Calculated properties

DFT-PBE gives a two-dimensional (2D) nanosheet of BiSb3S6 (remark: doubtful: the cells may differ in a second way, such as a distortion that only some of them made, so their differences needn't come from the stated change) an IP of 5.43 eV.
DFT (r2SCAN) gives orthorhombic MgZnHgTe3 (No. 44) (ε_biax = +2% in the (001) plane) a V/N of 33.0 Å^3/atom.
MS2 predicts that trigonal LiGaS2 (No. 156) (remark: doubtful: it includes the strain energy of another functional's geometry) has an E_f of -0.75 eV/atom.
BLYP gives Ge5C3 (P-43m) (on the lattice of Si5C3) (remark: without LO-TO splitting) a highest-frequency Γ mode without LO–TO splitting of 690 1/cm.